First-principles data

We ran RPBE ΔSCF on r2SCAN+rVV10 geometries on a surface Ir atom (bonded to 9 Ir, and to 2 O of the adsorbate; 0.1 Å above the adsorbate-free surface's top heavy atom) beside the adsorbed product of the step O2 → O* + O* (O2 dissociates at its O-O bond) on bare Ir(111) (coverage 0.98 per nm²) (remark: the product may have lower forms) and found that its Ir 4f7/2 core-level binding energy relative to EF (calibrated against one experimental peak) is 60.82 eV and its ΔBE(Ir 4f7/2) vs. the substrate peak is 0.01 eV.